Calculations on substitutional Sn on Si sites at the Σ11 (113)[1-10] STGB in fluorite CoSi2 (solute coverage of 2.13 nm⁻²) with PBEsol + Landauer transport (remark: the same calculation in r2SCAN missed its lab check on pure metals' clean boundaries; may not be converged) yield a Δγ_GB (specific resistance change from the clean GB) of 0.050 fΩ m², an areal resistance of 1.92 fΩ m², an average reflection probability R of 60.9 % and a Landauer conductance divided by cross-sectional area of 0.3169 ×10¹⁵ S/m². Calculations on the C interstitial at the (101)[010] symmetric tilt GB of θ-CuAl2 (solute coverage of 4.34 nm⁻²) with PBEsol + Landauer transport (remark: the same calculation in r2SCAN missed its lab check on pure metals' clean boundaries; a lower structure of the clean boundary exists) yield a Δγ_GB (specific resistance change from the clean GB) of 0.376 fΩ m², an areal resistance of 1.02 fΩ m², an average reflection probability R of 50.6 % and a Landauer conductance divided by cross-sectional area of 0.4989 ×10¹⁵ S/m². With LAK + Landauer transport, we obtain for Ni at the Σ5 (310)[001] symmetric tilt grain boundary in bcc Mo (substituting for Mo, 6.37 solute atoms per nm²) (remark: the same calculation in r2SCAN missed its lab check on pure metals' clean boundaries; the solute changed the boundary's structure) a Δγ_GB (specific resistance change from the clean GB) of 0.268 fΩ m², an areal resistance of 0.971 fΩ m², an average reflection probability R of 53.5 % and a Landauer conductance divided by cross-sectional area of 0.5510 ×10¹⁵ S/m². Calculations on the C impurity in a Σ3 [1-10](112) symmetric tilt boundary of FCC Cu (interstitial solute, N/A = 1.6 nm⁻²) with LAK + Landauer transport (remark: the same calculation in r2SCAN missed its lab check on pure metals' clean boundaries; may not be converged) yield a Δγ_GB (specific resistance change from the clean GB) of 0.191 fΩ m², an areal resistance of 0.301 fΩ m², an average reflection probability R of 25.3 % and a Landauer conductance divided by cross-sectional area of 0.8411 ×10¹⁵ S/m². Calculations on Ta guest atoms at the symmetric (11-21)[1-100] tilt boundary of hcp Ru (on Ru sites, solute coverage 2.39 atoms/nm²) with LAK + Landauer transport (remark: the same calculation in r2SCAN missed its lab check on pure metals' clean boundaries; may not be converged) yield a Δγ_GB (specific resistance change from the clean GB) of 0.108 fΩ m², an areal resistance of 0.506 fΩ m², an average reflection probability R of 44.3 % and a Landauer conductance divided by cross-sectional area of 0.8750 ×10¹⁵ S/m². Calculations on Sn at the Σ5 (210)[001] symmetric tilt grain boundary in fcc Ir (substituting for Ir, 1.21 solute atoms per nm²) with r²SCAN + Landauer transport (remark: this method missed its lab check on pure metals' clean boundaries; may not be converged) yield a Δγ_GB (specific resistance change from the clean GB) of 0.075 fΩ m², an areal resistance of 0.530 fΩ m², an average reflection probability R of 52.1 % and a Landauer conductance divided by cross-sectional area of 0.9827 ×10¹⁵ S/m². Calculations on Mg on Si sites of the (011) twin boundary in the C54 polymorph of TiSi2 (0.88 solute atoms per square nanometre, a-axis shortest, c-axis longest) with PBEsol + Landauer transport (remark: the same calculation in r2SCAN missed its lab check on pure metals' clean boundaries; the solute hardly binds there; the solute's site lies off the boundary plane; may not be converged) yield a Δγ_GB (specific resistance change from the clean GB) of 0.147 fΩ m², an areal resistance of 0.930 fΩ m², an average reflection probability R of 36.2 % and a Landauer conductance divided by cross-sectional area of 0.3897 ×10¹⁵ S/m². With LAK + Landauer transport, we obtain for interstitial B at the Σ5 (210)[001] symmetric tilt grain boundary in L12 Al3Sc (2.68 solute atoms per nm²) (remark: the same calculation in r2SCAN missed its lab check on pure metals' clean boundaries; the solute changed the boundary's structure; may not be converged) a Δγ_GB (specific resistance change from the clean GB) of 0.48 fΩ m², an areal resistance of 2.05 fΩ m², an average reflection probability R of 54.0 % and a Landauer conductance divided by cross-sectional area of 0.2640 ×10¹⁵ S/m². With PBEsol with spin–orbit coupling + Landauer transport, we obtain for C at the Σ9 (114)[1-10] symmetric tilt grain boundary in bcc W (interstitial, 1.17 solute atoms per nm²) (remark: the same calculation in r2SCAN missed its lab check on pure metals' clean boundaries; may not be converged) a Δγ_GB (specific resistance change from the clean GB) of -0.030 fΩ m², an areal resistance of 1.57 fΩ m², an average reflection probability R of 55.9 % and a Landauer conductance divided by cross-sectional area of 0.3558 ×10¹⁵ S/m². Calculations on Mn at the Σ11 (113)[1-10] STGB of Rh (fcc) (on Rh sites, solute coverage 2.78 atoms/nm²) with LDA + Landauer transport (remark: the same calculation in r2SCAN missed its lab check on pure metals' clean boundaries; what a magnetic solute adds depends strongly on the functional; may not be converged) yield a Δγ_GB (specific resistance change from the clean GB) of 0.062 fΩ m², an areal resistance of 0.263 fΩ m², an average reflection probability R of 38.2 % and a Landauer conductance divided by cross-sectional area of 1.452 ×10¹⁵ S/m². Calculations on substitutional Si (Ni site) at the (111) twin boundary of NiSi in the MnP structure (solute coverage of 2.63 nm⁻²) with PBEsol + Landauer transport (remark: the same calculation in r2SCAN missed its lab check on pure metals' clean boundaries; may not be converged) yield a Δγ_GB (specific resistance change from the clean GB) of 0.16 fΩ m², an areal resistance of 1.63 fΩ m², an average reflection probability R of 50.4 % and a Landauer conductance divided by cross-sectional area of 0.3083 ×10¹⁵ S/m². With r²SCAN + Landauer transport, we obtain for substitutional S on the Ru site at the Σ5(210)[001] symmetric tilt grain boundary of CsCl-type RuAl (solute coverage of 0.84 nm⁻²) (remark: this method missed its lab check on pure metals' clean boundaries; may not be converged) a Δγ_GB (specific resistance change from the clean GB) of 0.19 fΩ m², an areal resistance of 1.99 fΩ m², an average reflection probability R of 72.7 % and a Landauer conductance divided by cross-sectional area of 0.3648 ×10¹⁵ S/m². With r²SCAN + Landauer transport, we obtain for Ti at the Σ5 (310)[001] symmetric tilt grain boundary in fcc Al (substituting for Al, 0.99 solute atoms per nm²) (remark: this method missed its lab check on pure metals' clean boundaries; the solute hardly binds there; the solute's site lies off the boundary plane; may not be converged) a Δγ_GB (specific resistance change from the clean GB) of 0.122 fΩ m², an areal resistance of 0.468 fΩ m², an average reflection probability R of 40.2 % and a Landauer conductance divided by cross-sectional area of 0.8588 ×10¹⁵ S/m². Calculations on phosphorus occupying aluminum sites at a Σ7 (321)/[-111] symmetrical tilt boundary in NiAl with the CsCl structure (solute coverage of 3.26 nm⁻²) with PBEsol + Landauer transport (remark: the same calculation in r2SCAN missed its lab check on pure metals' clean boundaries; may not be converged) yield a Δγ_GB (specific resistance change from the clean GB) of 0.149 fΩ m², an areal resistance of 0.858 fΩ m², an average reflection probability R of 47.4 % and a Landauer conductance divided by cross-sectional area of 0.5523 ×10¹⁵ S/m².